{"compound": "hexagonal Zn4PtMg", "space_group": "P6/mmm", "method": "r²SCAN", "volume [Å³ per atom]": 14.6}
{"compound": "rhombohedral La8Te4SeS3", "space_group": "R-3m", "method": "r2SCAN+rVV10", "resistivity times mean free path along worst axis [×10⁻¹⁶ Ω m²]": 109}
{"compound": "orthorhombic TiNa3F8", "space_group": "Cmcm", "method": "r2SCAN shifted to the HSE06 gap", "refractive index at 589 nm (along a)": 1.44, "refractive index at 589 nm (along b)": 1.59, "refractive index at 589 nm (along c)": 1.43}
{"compound": "cubic Co2AgSe4", "space_group": "Fd-3m", "method": "r²SCAN", "nearest neighbours (Co–Se) [Å]": 2.39, "nearest neighbours (Ag–Se) [Å]": 2.53}
{"compound": "rhombohedral AlCuBa2", "space_group": "R3m", "method": "r2SCAN+rVV10", "unscreened plasma energy of free electrons [eV]": 2.76, "least unscreened plasma energy over polarisations [eV]": 2.13, "lowest plasmon [eV]": 7.84, "plasmonic quality −ε1/ε2 at 633 nm": 1.1, "sunlight absorbed by an opaque piece [%]": 40, "daylight through a 10 nm film [%]": 54}
{"compound": "monoclinic InNi2Sc4Si4", "space_group": "C2/m", "method": "r²SCAN", "mean Bader charge (Sc) [e]": 1.52, "mean Bader charge (Ni) [e]": -0.73, "mean Bader charge (In) [e]": -0.51, "mean Bader charge (Si) [e]": -1.03}
{"compound": "cubic IrAgBa2O6", "space_group": "Fm-3m", "method": "HSE06", "calculated gap of one spin [eV]": 3.97}
{"compound": "C13H21NO2", "space_group": "P-1", "method": "r2SCAN+rVV10", "field gradient Vzz (N) [×10²¹ V/m²]": 3.11, "field gradient's asymmetry (N)": 0.53, "quadrupole coupling size (N) [MHz]": 1.54, "highest NQR line (N) [MHz]": 1.36}
{"compound": "trigonal In2Ti4BN", "space_group": "P-3m1", "method": "r²SCAN", "plasma frequency [eV]": 3.14, "rms Fermi velocity [×10⁵ m/s]": 3.32, "resistivity times mean free path [×10⁻¹⁶ Ω m²]": 18.2, "lowest plasma frequency [eV]": 2.04, "highest plasma frequency [eV]": 3.57, "resistivity times mean free path along best axis [×10⁻¹⁶ Ω m²]": 14.0}
{"compound": "tetragonal Al8Cu4Dy", "space_group": "I4/mmm", "method": "r²SCAN", "reflectance (450 nm) [%]": 66, "reflectance (550 nm) [%]": 65, "reflectance (633 nm) [%]": 63, "reflectance (650 nm) [%]": 63}
{"compound": "Rb3Pa2H2O5", "space_group": "I4/mmm", "method": "r²SCAN", "volume [Å³ per atom]": 19.3}
{"compound": "triclinic Ga2In2Mg3", "space_group": "P-1", "method": "r²SCAN", "interband ε2 (0.5 eV)": 113, "interband ε2 (0.75 eV)": 87, "interband ε2 (1 eV)": 69, "interband ε2 (1.25 eV)": 56, "interband ε2 (1.5 eV)": 48, "interband ε2 (2 eV)": 28}
{"compound": "tetragonal ZnSr2O2Cl2", "space_group": "I4/mmm", "method": "r2SCAN shifted to the HSE06 gap", "refractive index at long wavelengths": 1.85, "electronic permittivity": 3.41, "refractive index at 589 nm": 1.88, "birefringence at long wavelengths": 0.015, "birefringence at 589 nm": 0.015, "Abbe number": 43}
{"compound": "Sr2NiPt2", "space_group": "Immm", "method": "r²SCAN", "shear modulus [GPa]": 35.4, "Young's modulus [GPa]": 92.9, "Poisson ratio": 0.31, "density [g/cm³]": 9.34, "hydrostatic bulk modulus [GPa]": 80.7, "universal anisotropy index": 0.87}
{"compound": "orthorhombic Y5Ge2Bi2", "space_group": "Cmce", "method": "r2SCAN+rVV10", "states at Fermi level with spin-orbit coupling [per eV per atom]": 0.67}
{"compound": "tetragonal Al2Co3Mg", "space_group": "P4/mmm", "method": "r²SCAN", "states at the Fermi level per eV per atom of its element (Co 3d)": 0.46, "states at the Fermi level per eV per atom of its element (Al 3p)": 0.11}
{"compound": "KCuCm2Se4", "space_group": "Cmcm", "method": "r2SCAN+rVV10", "sizes of spin moments (with spin-orbit coupling, Cm) [μB]": 6.54}
{"compound": "orthorhombic TaSc3N4", "space_group": "Cmmm", "method": "r²SCAN", "elastic constant (C44) [GPa]": 182, "elastic constant (C55) [GPa]": 201, "elastic constant (C66) [GPa]": 182}
{"compound": "Mg2In2Bi", "space_group": "P-1", "method": "r2SCAN+rVV10", "remark": "metallic, and in good metals electrons carry most of the heat", "bulk over shear modulus": 5.30, "longitudinal sound speed [km/s]": 2.95, "transverse sound speed [km/s]": 1.15, "mean sound speed [km/s]": 1.30, "Debye temperature [K]": 132, "minimum lattice thermal conductivity [W/(m K)]": 0.34}
{"compound": "orthorhombic SnZnCs2", "space_group": "Cmcm", "system": "119Sn Mössbauer spectroscopy", "method": "r²SCAN", "isomer shift against CaSnO3 or SnO2 (Sn) [mm/s]": 2.00, "quadrupole splitting (Sn) [mm/s]": -0.15, "field gradient Vzz (Sn) [×10²¹ V/m²]": 1.76, "field gradient's asymmetry (Sn)": 0.43}
{"compound": "monoclinic Na5SiP3", "space_group": "P2_1/c", "method": "r²SCAN", "mean Bader basin volume (Na) [Å³]": 10.2, "mean Bader basin volume (Si) [Å³]": 10.2, "mean Bader basin volume (P) [Å³]": 42.1}
{"compound": "vacancy-ordered double perovskite cesium tellurium chloride", "method": "r2SCAN+rVV10", "band centre from the valence band top (filled shells, Cl 3p) [eV]": -2.07}
{"compound": "YSc4Sb5", "space_group": "Immm", "method": "r2SCAN+rVV10", "volume [Å³ per atom]": 26.1}
{"compound": "monoclinic N2H8CrO4", "space_group": "C2/m", "method": "r2SCAN + SOC", "r2SCAN gap with the coupling [eV]": 3.19}